Compound	Space group	System	Method	Remark	Result
anatase titanium dioxide	-	point defect F_i	DD-RSH-CAM	-	distance from the F atom to its nearest neighbour, Ti (charge -1) 2.03 Å
tetragonal PbTiO3	P4mm	F on O's site, on the 1b site with 1 Ti neighbours at a mean 1.76 Å	DD-RSH-CAM	-	distance from the F atom to its nearest neighbour, Ti (charge +1) 1.87 Å; displacement of the F atom from the lattice site (charge +1) 0.21 Å; distance from the F atom to its nearest neighbour, Ti (charge 0) 1.99 Å; displacement of the F atom from the lattice site (charge 0) 0.04 Å
tetragonal BaTiO3	P4mm	interstitial F	HSE06	the perfect host is probably unstable at 0 K; the guest may have taken a host atom's site	distance from the F atom to its nearest neighbour, Ti (charge +2) 2.10 Å
rhombohedral PZT 50/50	R3m, rhombohedral	point defect F_i	HSE06	the guest may have taken a host atom's site	distance from the F atom to its nearest neighbour, Ti (charge +1) 2.08 Å